crystal  space group  theory  result
monoclinic Sc₂V₄O₉  P2/c, #13  r2SCAN+U  Sc phonon band center 282 1/cm; V phonon band center 284 1/cm; O phonon band center 437 1/cm
monoclinic MgAl₂TeO₆  C2/c, #15  r2SCAN meta-GGA  Mg phonon band center 308 1/cm; Al phonon band center 471 1/cm; Te phonon band center 184 1/cm; O phonon band center 468 1/cm
rhombohedral MnFeTi(PO₄)₃  R3c, #161  r2SCAN+U  Mn phonon band center 158 1/cm; Fe phonon band center 264 1/cm; Ti phonon band center 332 1/cm; P phonon band center 644 1/cm; O phonon band center 506 1/cm
Li3CeSb2  P-3m1  r2SCAN meta-GGA  Li phonon band center 290 1/cm; Ce phonon band center 98 1/cm; Sb phonon band center 100 1/cm
L12 Ni₃Sn  Pm3̄m, #221  r2SCAN meta-GGA  Ni phonon band center 184 1/cm; Sn phonon band center 157 1/cm
tetragonal Rb₂AgF₅  P4/mmm, #123  r2SCAN meta-GGA  Rb phonon band center 68 1/cm; Ag phonon band center 201 1/cm; F phonon band center 230 1/cm
monoclinic Cs₂Mg(SCN)₄·2H₂O  C2/c, #15  r2SCAN+rVV10  Cs phonon band center 57 1/cm; Mg phonon band center 303 1/cm; C phonon band center 760 1/cm; O phonon band center 376 1/cm; N phonon band center 554 1/cm; H phonon band center 1638 1/cm
B19 WIr  Pmma  r2SCAN meta-GGA  W phonon band center 146 1/cm; Ir phonon band center 151 1/cm